At the r2SCAN+rVV10 level, the etch step (*CH2)SiF(CH3)2 + HF(g) + NH3(g) → *CH3 + NH3(g) + SiF2(CH3)2(g) (HF breaking the last Si-C back bond, with NH3 as the proton's relay) on α-cristobalite SiO₂(101) slab terminated by 4.9 single Si–OH groups per nm² of surface (1.63 nm² cell) shows a highest occupied level of the slab relative to the vacuum level before reaction of -7.63 eV, a lowest unoccupied level of the slab relative to the vacuum level before reaction of -1.11 eV, a highest occupied energy level of the slab relative to vacuum after the reaction step and removal of any gaseous product of -7.99 eV and an E_LUMO − E_vac of the slab (after the step, any gaseous product desorbed) of -1.36 eV.